Simulation summary

r2SCAN meta-GGA run on molybdenite (MoS2) in P63/mmc, F-for-S substitution adjacent to a H interstitial defect, 2H stacking, cell parameters taken from experiment, defect charge 0 (remark: such values missed their lab check, which had only other elements) finished: initial-state Mo 3d binding-energy shift from the perfect crystal (one atom 2.3 Å from the defect's centre, the lower in value of 2 sorts there) = -0.59 eV, initial-state Mo 3d binding-energy shift from the perfect crystal (mean over 2 atoms 2.3 Å from the defect's centre, the higher in value of 2 sorts there) = 0.31 eV, initial-state S 2p binding-energy shift from the perfect crystal (one atom 2.8 Å from the defect's centre) = -0.05 eV, initial-state S 2p binding-energy shift from the perfect crystal (mean over 2 atoms 3.0 Å from the defect's centre) = 0.00 eV, initial-state S 2p binding-energy shift from the perfect crystal (mean over 2 atoms 3.1 Å from the defect's centre) = 0.01 eV, initial-state S 2p binding-energy shift from the perfect crystal (mean over 2 atoms 3.4 Å from the defect's centre) = 0.04 eV